DFT results

gaseous Cu(guan), guan: N,N'-diisopropyl-2-dimethylamidoguanidinato
functional: PBE0-D3(BJ)
r_min(Cu–N), centre to ligand: 1.994 angstrom
maximum Cu-N distance between the central atom and its ligands: 1.997 angstrom
partial charge on the central Cu from IAO population analysis: 0.62 e
net Bader charge on the Cu center: 0.55 e